Computed values

tetragonal rubidium chromium chloride (Rb2CrCl4) (I4/mmm), (100)-oriented surface, slab thickness = 9.9 Å / vdW-DF-cx / WF: 3.24 eV
Ti3In, (10-10) film, about 10 Å thick / r2SCAN meta-GGA (remark: doubtful: the cells may differ in a second way, such as a distortion that only some of them made, so their differences needn't come from the stated change) / WF: 4.22 eV
monoclinic Sc2PtSn intermetallic (P2_1/m), (010)-oriented surface, slab thickness = 6.6 Å / DFT (PBEsol) / WF: 3.82 eV
rhombohedral hafnium carbide (Hf2C) (R-3m), (11-20)-oriented surface, slab thickness = 4.9 Å / DFT (PBEsol) / WF: 3.41 eV
HfPd2Cu (I4/mmm), (100) surface, 5.9 Å film / HISS+SOC / WF: 4.20 eV
tetragonal Ta4Rh intermetallic (I4/m), (110)-oriented surface, slab thickness = 5.0 Å / HSE12+SOC / WF: 4.05 eV
tetragonal Ru2ZnAl3 intermetallic (P4/mmm), (101)-oriented surface, slab thickness = 5.8 Å / HISS+SOC / WF: 3.92 eV
MgY2Se3, (001) film, about 9 Å thick (on the ordered crystal's own axes), with Lu for the outermost Y / SG4 / WF: 2.33 eV
tetragonal cobalt gallium germanide (Co4Ga3Ge) (P4/mmm), (110)-oriented surface, slab thickness = 10.0 Å / HSE06 hybrid DFT (remark: doubtful) / WF: 4.16 eV
monoclinic Ca2RhGeSn (010) surface (C2/m), slab thickness = 6.6 Å / r2SCAN meta-GGA / WF: 3.61 eV
Au5Cu4 intermetallic, slab cut parallel to the (001) plane, thickness ≈ 7 Å, Ag substituted for the outermost Au / r2SCAN meta-GGA / WF: 4.18 eV
RhCu4Zn5 (P4/mmm), (101) surface, 8.7 Å film / DFT (PBEsol) / WF: 4.37 eV
W4B3, (010) film, about 8 Å thick, with Mo for the outermost W / vdW-DF3-opt1 / WF: 4.69 eV
orthorhombic NiYb intermetallic (Pnma), (010)-oriented surface, slab thickness = 11.7 Å / r2SCAN meta-GGA / WF: 3.15 eV
trigonal MgYNi2Ga2 intermetallic (P-3m1), (10-10)-oriented surface, slab thickness = 14.4 Å / r2SCAN meta-GGA / WF: 4.43 eV
orthorhombic hafnium palladium silicide (Hf2PdSi2) (Immm), (100)-oriented surface, slab thickness = 5.7 Å / DFT (PBEsol) / WF: 4.15 eV
hexagonal Y3RhPd2Sn3 intermetallic (P-62m), (10-10)-oriented surface, slab thickness = 19.5 Å / r²SCAN+SOC / WF: 3.21 eV
orthorhombic Al3Au2IrZrHf2 (010) surface (Amm2), slab thickness = 5.8 Å / HSE06 hybrid DFT / WF: 3.52 eV
monoclinic Sc8C2N3 (110) surface (C2/m), slab thickness = 5.5 Å / r2SCAN meta-GGA / WF: 3.13 eV
orthorhombic CaLaNiCu intermetallic (Amm2), (110)-oriented surface, slab thickness = 8.5 Å / r2SCAN meta-GGA / WF: 2.96 eV
orthorhombic calcium aluminum silicide (Ca2AlSi) (Amm2), (010)-oriented surface, slab thickness = 19.9 Å / DFT (PBEsol) / WF: 3.37 eV
Ti4SiC2As (P-6m2), (11-20) surface, 7.7 Å film / vdW-DF3-opt1 / WF: 4.04 eV
tetragonal HfZr3Pd2 intermetallic (P4mm), (110)-oriented surface, slab thickness = 9.3 Å / HSE06 hybrid DFT / WF: 3.69 eV
CaLaPd4Ga2 intermetallic, slab cut parallel to the (11-20) plane, thickness t ≈ 9 Å / r2SCAN meta-GGA / WF: 3.57 eV